Simulation summary

Compound & Symmetry & Theory & Result \\
\hline
Ca2ScRh5Ge2 & #127 & DFT-r2SCAN & nearest neighbours (Rh–Ge) 2.44 Å; nearest neighbours (Sc–Rh) 2.80 Å; nearest neighbours (Ca–Ge) 2.87 Å \\
Y16Mg3Ir4Al & #160 & DFT-r2SCAN & net spin moment (with spin-orbit coupling) 2.09 μB per formula unit \\